Simulation summary

At the PBEsol+D3 level, ordered Ba$_{0.5}$Sr$_{0.5}$Cl$_{2}$ (P4/mmm) (+2.4% isotropic strain within the (110) plane) shows an effective mass of electrons of 0.51 m_0.

According to SOGGA11, Ca$_{6}$SnSiO$_{2}$ (P4/mmm) has an effective mass of electrons of 0.10 m_0.

At the DFT-r2SCAN level, C$_{4}$H$_{8}$N$_{10}$O$_{8}$ (P$\bar{1}$) (-3% isotropic strain within the (001) plane) (remark: doubtful) shows an effective mass of electrons of 4.94 m_0.

At the DFT-r2SCAN level, Y2CuAgSe4 (Pm) (+2.4% biaxial strain in the (001) plane) shows an effective mass of electrons of 0.69 m_0.

According to DFT-r2SCAN, Pb$_{4}$SrTe$_{5}$ (R$\bar{3}$m) (+1.6% isotropic strain within the (0001) plane) has an effective mass of electrons of 0.20 m_0.

According to r²SCAN+rVV10, RbAgF$_{6}$ (R$\bar{3}$) (remark: doubtful) has an effective mass of electrons of 5.14 m_0.

At the DFT-r2SCAN level, Sr$_{4}$CdS$_{5}$ (I4/m) shows an effective mass of electrons of 0.41 m_0.

According to DFT-PBEsol, Nb$_{2}$Co$_{2}$SiGe (P$\bar{4}$m2) (uniaxially strained by -1.2% along [001]) has an effective mass of electrons of 0.22 m_0.

At the DFT-PBEsol level, AgHg2ScSe2S2 (P1) shows an effective mass of electrons of 0.27 m_0.

According to DFT-r2SCAN, LaGeNbO6 (P-31c) has an effective mass of electrons of 1.21 m_0.

According to DFT-PBEsol, ScTaO$_{4}$ (I4$_{1}$/a) (at 20 GPa) has an effective mass of electrons of 1.75 m_0.

At the DFT (LDA) level, C$_{8}$O$_{4}$Te$_{2}$ (Pca2$_{1}$) shows an effective mass of electrons of 2.37 m_0.

In the lab, ZnO (P63mc) shows an electron mass of 0.28 m_e (density-of-states). According to BLYP, ZnO (P3m1) has an effective mass of electrons of 0.15 m_0.

According to DFT-r2SCAN, ordered Hf$_{0.25}$Ti$_{0.75}$O$_{2}$ (C222) has an effective mass of electrons of 0.73 m_0.

According to DFT-r2SCAN, ordered GaP$_{0.6}$As$_{0.4}$ (C2) (-3% isotropic strain within the (010) plane) (remark: doubtful) has an effective mass of electrons of 0.30 m_0.

According to DFT-PBEsol, RbCuGe$_{2}$ (P4$_{2}$/mmc) (remark: doubtful: it relaxed to a cell whose proportions differ from the given one's by over 8%) has an effective mass of electrons of 0.09 m_0.

At the AM05 level, Lu2SSe2 (Immm) (+1% uniaxial strain along [001]) shows an effective mass of electrons of 0.35 m_0.

At the DFT-PBEsol level, Al2PSb (I-42d) (-2.4% uniaxial strain along [100]) shows an effective mass of electrons of 0.33 m_0.

At the r²SCAN+D3(BJ) level, Ga4TeS3 (Pm) (+1.12% shear strain between [100] and [010]) (remark: doubtful) shows an effective mass of electrons of 0.26 m_0.

According to DFT-PBEsol, HfGeN$_{2}$O (Cc) (-0.5% isotropic strain within the (001) plane) has an effective mass of electrons of 0.63 m_0.

At the DFT-r2SCAN level, Hf2ZrTiO8 (C2/m) (remark: doubtful) shows an effective mass of electrons of 1.19 m_0.

According to DFT-PBEsol, Cd$_{3}$Zn$_{2}$Te$_{4}$Se (Cm) has an effective mass of electrons of 0.06 m_0.

According to DFT-PBEsol, BaLaS$_{2}$F (P4/nmm) has an effective mass of electrons of 0.42 m_0.

At the rVV10 level, C$_{14}$H$_{18}$Ag$_{2}$Cl$_{4}$N$_{2}$ (C2/m) (remark: doubtful) shows an effective mass of electrons of 1.11 m_0.

At the HSE06+D3 level, C$_{10}$H$_{6}$Se$_{2}$ (P$\bar{1}$) (at 1.5 GPa) shows an effective mass of electrons of 1.17 m_0.

According to DFT-r2SCAN, Pb$_{2}$ZnSn$_{3}$S$_{6}$ (C2/m) (in the unit cell of Pb$_{2}$CdSn$_{3}$S$_{6}$) has an effective mass of electrons of 0.20 m_0.

At the DFT-r2SCAN level, InTlF$_{6}$ (R$\bar{3}$) shows an effective mass of electrons of 0.53 m_0.

According to DFT-PBEsol, RuFeP4 (P2/m) (remark: doubtful: the gap is so narrow that the bands may be inverted) has an effective mass of electrons of 1.19 m_0.

At the rev-vdW-DF2 level, ordered GaTe$_{0.5}$Se$_{0.5}$ (P$\bar{6}$m2) (remark: doubtful: the gap is so narrow that the bands may be inverted) shows an effective mass of electrons of 0.08 m_0.

At the DFT-PBEsol level, Cs2LiNF6 (Fm-3m) shows an effective mass of electrons of 1.81 m_0.

At the TASK level, C$_{7}$H$_{4}$NiO$_{2}$S$_{7}$ (C2/c) (at 2 GPa) shows an effective mass of electrons of 3.91 m_0.

At the DFT-PBEsol level, RbKCuP (P2$_{1}$/m) shows an effective mass of electrons of 0.38 m_0.